ScCl₂Br (#12) by PET-OMAD-S+D3(BJ) (machine-learned potential) → E_form -2.2 eV atom⁻¹
InRu₂Y₃ (#123), under biaxial strain of +2% in the (110) plane by SevenNet-l3i5 (machine-learned potential) (remark: without LO-TO splitting) → top zone-centre optical mode 180 1/cm
Hg₃SeTe₂ (#119), [100] axis strained uniaxially by -1.5% by DFT (PBEsol) (remark: without LO-TO splitting) → top zone-centre optical mode 150 1/cm
CuSbSn (#216) by DFT (r2SCAN) → Hill shear modulus 14.48 GPa, modulus of elasticity (Hill average) 40.56 GPa, stiffness matrix element C11 120.0 GPa, stiffness matrix element C12 41.73 GPa, stiffness matrix element C44 6.32 GPa, ν_H 0.400
Al₃InAs₃Sb (#156) by LAK → volume 27 Å3/atom
MgAgScTe3 (Cm) by DFT (LDA) → calculated energy gap 1.4 eV
Zr₃ScC (#221), lattice parameters set to ScZr₃O values by DFT (PBEsol) (remark: without LO-TO splitting) → top zone-centre optical mode 578 1/cm
Ga₃AlBa₂Te₈ (#111) by DFT (r2SCAN) → calculated energy gap 1.1 eV
ZrPSe (Immm) by hybrid DFT (HSE06) → E_form -1.3 eV atom⁻¹
CrB-type tungsten monoboride by optB88-vdW (remark: without LO-TO splitting) → top zone-centre optical mode 622 1/cm
In2PbCl6 (R3) by DD-r2SCANH+SOC → calculated energy gap 4.4 eV
Zn₃MgCsAs₃ (#25) by r2SCAN+SOC → calculated E_g^dir 0.522 eV